At the r2SCAN+rVV10 level, a single He atom on free-standing single-layer 1H-MoTe2 with a monovacancy in the upper Te plane (at the maximum of the minimum-energy path through the sheet) shows a height above the mid-plane of the sheet of -1.05 Å, a lateral offset from the center of the defect of 2.05 Å, a Bader charge q on the He atom of -0.13 e, a minimum He(guest)–Mo(sheet) distance of 2.39 Å, a minimum He(guest)–Te(sheet) distance of 2.37 Å and a widening of the pore, nearest-Mo in-plane shift away from the guest, averaged of 0.20 Å. According to r2SCAN+rVV10, an Pd adatom on a free-standing 1H-MoS2 monolayer with a single top-side S vacancy, biaxially stretched by 6% (as adsorbed, incident from above) (remark: this method missed its lab check) has a height relative to the layer mid-plane (negative below) of 1.68 Å. At the r2SCAN+rVV10 level, one Se atom on free-standing monolayer h-BN with a Stone–Wales defect (site reached on arriving from above, the relaxed defect's two sides being inequivalent and one designated upper) (remark: bonds of the sheet break open; the atom heals the defect) shows a height above the mid-plane of the sheet of 2.16 Å, a Bader charge q on the Se atom of -0.72 e, a local magnetic moment of Se (PAW sphere) of 0.00 μ_B, a minimum Se(guest)–B(sheet) distance of 1.99 Å, a largest atomic shift in the 2D host lattice of 1.74 Å and a total magnetic moment μ_tot (spin contribution) of 0.00 μ_B.